Computed values

[TASK] CrO in P42/mmc, -2.4% biaxial strain in the (001) plane, other dimensions held: harmonic average of the effective mass of holes over crystal directions = 2.724 m_e, max. atomic spin moment ms = 3.509 μB
[TASK] CHI3 in P63, at 3 GPa: harmonic average of the effective mass of holes over crystal directions = 0.655 m_e
[WC] LaCuF4 in P4/mmm (remark: doubtful): harmonic average of the effective mass of holes over crystal directions = 8.677 m_e
[AM05] AgLi2F3 in P-3m1 (remark: doubtful): harmonic average of the effective mass of holes over crystal directions = 2.946 m_e
[r2SCAN+D4] GaB3N4 in Imm2, at 4 GPa (remark: doubtful): harmonic average of the effective mass of holes over crystal directions = 0.739 m_e
[LDA+SOC] ordered Zr0.5Ti0.5S2 in I-4: harmonic average of the effective mass of holes over crystal directions = 2.009 m_e
[DFT (r2SCAN)] InSiO3 in P-31m, -3% uniaxial strain along [1-100]: harmonic average of the effective mass of holes over crystal directions = 1.004 m_e, strain energy per atom = 8.015 meV per atom, stress along the uniaxial loading direction (positive for tension) = -6.177 GPa
[DFT (PBEsol)] InNa2BO4 in I-4 (remark: doubtful): harmonic average of the effective mass of holes over crystal directions = 2.962 m_e
[DFT (r2SCAN)] TiPbTeO6 in P-6c2: harmonic average of the effective mass of holes over crystal directions = 0.672 m_e, polycrystalline shear modulus in the Voigt-Reuss-Hill approximation = 39.59 GPa, aggregate Young's modulus Y (VRH) = 105.7 GPa, elastic modulus C11 = 217.7 GPa, elastic modulus C12 = 127.6 GPa
[HSE06+D3] CH3Br in Cmc21 (remark: doubtful): harmonic average of the effective mass of holes over crystal directions = 2.729 m_e
[DFT (PBEsol)] strontium aluminum niobate (Sr2AlNbO6) in Fm-3m (remark: doubtful): harmonic average of the effective mass of holes over crystal directions = 1.133 m_e
[DFT (r2SCAN)] CdPb5Se3Te3 in P3m1: harmonic average of the effective mass of holes over crystal directions = 0.217 m_e
[DFT (LDA)] Sr2GeO2S2 in C2/m (remark: doubtful): harmonic average of the effective mass of holes over crystal directions = 1.086 m_e
[TPSS] CuH in P63mc, +2.4% biaxial strain in the (0001) plane: harmonic average of the effective mass of holes over crystal directions = 0.480 m_e
[AK13] ordered Hg0.4Cd0.6Se0.8Te0.2 in Imm2: harmonic average of the effective mass of holes over crystal directions = 0.312 m_e
[rev-vdW-DF2] PbMgSe2 in Amm2: harmonic average of the effective mass of holes over crystal directions = 0.163 m_e
[DFT (r2SCAN)] baddeleyite-type scandium oxyfluoride, -1% biaxial strain in the (001) plane (remark: doubtful): harmonic average of the effective mass of holes over crystal directions = 1.914 m_e
[rVV10] C13H6F3I2N in P212121, at 6 GPa (remark: doubtful: the cell isn't fully relaxed): harmonic average of the effective mass of holes over crystal directions = 1.242 m_e
[DFT (PBEsol)] MgZrRhIn in F-43m: harmonic average of the effective mass of holes over crystal directions = 0.776 m_e, polycrystalline shear modulus in the Voigt-Reuss-Hill approximation = 48.58 GPa, aggregate Young's modulus Y (VRH) = 129.2 GPa, elastic modulus C11 = 154.1 GPa, elastic modulus C12 = 113.2 GPa
[DFT (LDA)] AlZn3ScO6 in R3m, at 4.5 GPa: harmonic average of the effective mass of holes over crystal directions = 1.100 m_e
[mTASK] BaPbAg2Te2F2 in P4mm (remark: doubtful): harmonic average of the effective mass of holes over crystal directions = 1.579 m_e
[HSE06+D3] C6H10N4O in P-1 (remark: doubtful): harmonic average of the effective mass of holes over crystal directions = 5.252 m_e
[DFT (r2SCAN)] MgCdSe2 in Amm2, on the lattice of MgCdTe2: harmonic average of the effective mass of holes over crystal directions = 1.589 m_e, polycrystalline shear modulus in the Voigt-Reuss-Hill approximation = 10.57 GPa, aggregate Young's modulus Y (VRH) = 24.57 GPa, Voigt-Reuss-Hill Poisson ratio ν_VRH = 0.162, longitudinal wave velocity of the polycrystalline aggregate = 2.737 km/s
[DFT (r2SCAN)] YSO in P1: harmonic average of the effective mass of holes over crystal directions = 1.654 m_e
[DFT (r2SCAN)] AuCs3Ge4 in Pmmn, -1.2% biaxial strain in the (001) plane: harmonic average of the effective mass of holes over crystal directions = 0.467 m_e, strain energy per atom = 1.615 meV per atom, half-trace of the in-plane stress tensor (compression negative) = -0.451 GPa
[vdW-DF-cx] C6H12 in P21/c, at 1 GPa: harmonic average of the effective mass of holes over crystal directions = 2.241 m_e
[DFT (r2SCAN)] Pb3STeSe in C2/m (remark: doubtful): harmonic average of the effective mass of holes over crystal directions = 0.145 m_e
[DFT (PBEsol)] Na3Ba3Sb2Bi in P-62m: harmonic average of the effective mass of holes over crystal directions = 0.202 m_e
[r2SCAN+rVV10+SOC] ordered Pb2CdO2Br0.5Cl1.5 in P1, +1.5% biaxial strain in the (010) plane, other dimensions held: harmonic average of the effective mass of holes over crystal directions = 1.436 m_e
[rVV10] C16H14IN3S2 in P1, at 3 GPa (remark: doubtful): harmonic average of the effective mass of holes over crystal directions = 6.559 m_e
[DFT (r2SCAN)] ZnHgPb3S5 in R3m: harmonic average of the effective mass of holes over crystal directions = 0.382 m_e
[r2SCAN+rVV10] C6H4S4 in P21/c, at 6 GPa: harmonic average of the effective mass of holes over crystal directions = 1.362 m_e